First-principles data

Q: What does scalar-relativistic LDA give for an isolated pair of neutral Mn and Ga atoms (lowest electronic state found, relative to the separate atoms) (remark: not checked against measurements)?
A: The interaction energy (1.2 Å apart) is 35.99 eV, the interaction energy (1.3 Å apart) is 22.53 eV, the interaction energy (1.4 Å apart) is 13.62 eV, the interaction energy (1.5 Å apart) is 7.938 eV, the interaction energy (1.6 Å apart) is 4.279 eV and the interaction energy (1.8 Å apart) is 0.456 eV.

Task: estimate the RPBE-D3//r²SCAN+rVV10 result for trimethylchlorosilane adsorbed on clean GaN(10-10) (undissociated, 1.01 molecules/nm²) (remark: not checked against measurements; at best metastable, as a reacted form is lower in r2SCAN+rVV10).
Answer: adsorption energy (negative if bound) -0.80 eV